[r2SCAN] Ag [Fm-3m]: lattice parameter along the a axis = 4.103 Å; vs expt.: a = 4.09 Å (fcc)
[DD-RSH-CAM] HfZnMgO4 [Imma], P atom occupying an O lattice site (P_O) (next to 2 Hf, 1 Mg and 1 Zn), 1 in every 16 substituted (remark: doubtful): computed largest energy gap near the Fermi level = 2.552 eV
[r2SCAN] TaNbMo2 [Cmm2], (010) surface, 4.6 Å film: electronic density of states near the Fermi level (within about 0.2 eV) = 1.149 states/eV per atom
[HSEsol] AuCoHf2 [P21/m], (010) surface, t_film = 4.2 Å (remark: doubtful: it includes the strain energy of another functional's geometry): surface energy = 2.05 J/m²
[r²SCAN+D3(BJ)-ATM] GaCu2AgS4 [I-42m], Cl atom occupying a S lattice site (Cl_S), 1 in every 16 substituted (remark: doubtful: it includes the strain energy of another functional's geometry): energy of substitution = -0.78 eV
[PBEsol] NiPdCo3 [R3m], (11-20) surface, t_film = 7.6 Å: surface energy = 2.32 J/m²
[r2SCAN] HfAg2Cl6, neutral Cl vacancy defect (Vac_Cl) in a sheet, calculated in a cell of 36 atoms: separation of the outermost nuclei along the surface normal = 4.386 Å, average outward displacement of the defect's nearest neighbors = 0.486 Å, displacement d_max of the most displaced host atom = 1.153 Å
[LDA] AlCu2 [P-3m1], (10-10) surface, t_film = 14.2 Å (remark: doubtful: the cells may differ in a second way, such as a distortion that only some of them made, so their differences needn't come from the stated change): work function = 4.54 eV